Simulation summary

* SnSi (100) surface in No. 51, 6.4 Å film, hydrogen-capped: DFT (LDA) electron affinity 4.0 eV
* GaAlNP in R3m, (11-20) surface, 8.7 Å film: PBE+D3(BJ) electron affinity 4.4 eV
* Bi2Te2Se, neutral Te-on-Se antisite defect in a sheet, under -1% of biaxial strain in its plane, 35-atom cell: DFT (LDA) electron affinity 4.5 eV
* GeSe (germanium monoselenide), isolated sheet: WC electron affinity 3.5 eV
* α-cristobalite germania (001) surface in No. 92, 5.5 Å film: revPBE electron affinity 5.4 eV
* fluorite cerium dioxide (111) surface, 6.3 Å film: PBE+D3(BJ) electron affinity 4.5 eV; vs measured: CeO2 (Fm-3m): electron affinity = 4 eV (from conduction band minimum versus vacuum)
* 3C-silicon carbide (110) surface, 14.0 Å film, hydrogen-capped: DFT-PBE electron affinity 3.4 eV
* Sc3In2N5 (010) surface in No. 71, 4.6 Å film: DFT-PBEsol electron affinity 3.0 eV
* MgZnO2, (110) thin film, about 8 Å thick ({100} on the underlying cubic axes): DFT-PBE electron affinity 3.2 eV
* Si2GeN4 (010) surface in No. 11, 7.4 Å film: DFT-HSE06 electron affinity 4.4 eV
* LiVO2 (11-20) surface in No. 166, 8.3 Å film: DFT-r2SCAN electron affinity 3.0 eV
* BiSb3S3Te3 in No. 8, isolated sheet, 2 layers: DFT (LDA) (remark: doubtful) electron affinity 5.8 eV